Calculated properties

HSE12 predicts that the (100) LaAg2Sn2 surface (I4/mmm) (9.0 Å slab) has an electron work function of 3.81 eV.
vdW-DF-cx predicts that a (11-20) slab of Ba2AuCu (roughly 9 Å in thickness, outermost Au sites occupied by Hg) (remark: doubtful) has an electron work function of 1.45 eV.
r²SCAN predicts that the (11-20) ordered Ba0.5Ca0.5Ni2Ge surface (P-6m2) (6.1 Å slab) has an electron work function of 3.24 eV.
r²SCAN gives the (100) LaCuNiGe2 surface (I-4m2) (8.3 Å slab) an electron work function of 3.87 eV.
AM05 predicts that the (100) MgAuZn2 surface (I-4m2) (8.1 Å slab) has an electron work function of 3.67 eV.
BEEF-vdW predicts that the (10-10) CuIn surface (P6/mmm) (10.7 Å slab) has an electron work function of 4.46 eV.
TM gives the (001) Pt5P2 surface (C2/c) (11.0 Å slab) an electron work function of 4.80 eV.
LDA gives the (100) YScCu surface (P4/nmm) (11.1 Å slab) an electron work function of 3.19 eV.
r²SCAN gives the (110) surface of RuO2 (P42/mnm) (15.8 Å film) an electron work function of 5.47 eV. In experiments on RuO2 (P42/mnm), the work function is 4.9 eV.
r²SCAN predicts that the (110) Pt3Ni7 surface (Pmm2) (6.3 Å slab) has an electron work function of 4.99 eV.
HSE predicts that the (110) Ba2Zn surface (I4/mmm) (5.7 Å slab) has an electron work function of 2.42 eV.
r²SCAN gives the (010) surface of MnPdTe4 (C2/m) (6.0 Å film) an electron work function of 4.73 eV.
r²SCAN predicts that the (110) SrNiIn4 surface (Cmcm) (4.3 Å slab) has an electron work function of 3.66 eV.
GGA-PBEsol predicts that the (11-20) SrZnGa surface (P63/mmc) (9.1 Å slab) has an electron work function of 3.44 eV.
HSE predicts that the (10-10) surface of Fe6Co5Ni (P-3m1) (6.9 Å film) has an electron work function of 4.11 eV.
GGA-PBEsol gives the (001) BaIr4Ge6 surface (I-42m) (13.4 Å slab) an electron work function of 4.07 eV.
v2-sregTM predicts that the (10-10) hexagonal ZrO surface (P-62m) (7.6 Å slab) has an electron work function of 3.59 eV.
r2SCAN+SOC gives the (010) surface of Rh2CuAl8 (C2/m) (20.4 Å film) an electron work function of 4.40 eV.
LDA gives the (110) surface of AuNiSb (F-43m) (6.4 Å film) an electron work function of 5.02 eV.
MS-PBEl predicts that the (11-20) surface of Au2AgInSb (P3m1) (4.3 Å film) (remark: doubtful) has an electron work function of 4.31 eV.
GGA-PBEsol gives the (10-10) surface of Ti3AgTe6 (R-3) (7.6 Å film) an electron work function of 4.83 eV.
AM05 predicts that a (110) slab of YMnAu4 (thickness t ≈ 8 Å) has an electron work function of 3.76 eV.
rev-vdW-DF2 predicts that the (11-20) surface of LaPt4CuGa2 (R-3m) (6.4 Å film) has an electron work function of 4.59 eV.
r²SCAN gives a (10-10) slab of TiTaAl (roughly 8 Å in thickness, outermost Al sites occupied by In) an electron work function of 4.16 eV.
HSE gives a (0001) slab of Mg3YCu3 (approximately 9 Å thick, indexed in the ordered unit cell, with Cd on the outermost Mg sites) an electron work function of 3.76 eV.
GGA-PBEsol predicts that the (110) surface of HfZrCoNi (Amm2) (5.0 Å film) has an electron work function of 4.02 eV.
optPBE-vdW predicts that the (001) Sc5Bi4Se surface (I4/mmm) (14.6 Å slab) has an electron work function of 4.08 eV.
HISS gives the (11-20) Ti2RhN surface (R-3m) (5.8 Å slab) an electron work function of 3.51 eV.
r²SCAN gives the (10-10) Sc3RuPt2 surface (P-3m1) (11.8 Å slab) an electron work function of 3.53 eV.
r2SCAN+rVV10 gives the (100) ordered Ta0.5Nb1.5C surface (Pmn21) (6.1 Å slab) an electron work function of 3.56 eV.
r²SCAN gives the (110) Mg4Ga2N surface (I41/amd) (6.0 Å slab) an electron work function of 3.46 eV.
GGA-PBEsol gives the (110) SrCa2Au3 surface (P4/mmm) (5.1 Å slab) an electron work function of 2.54 eV.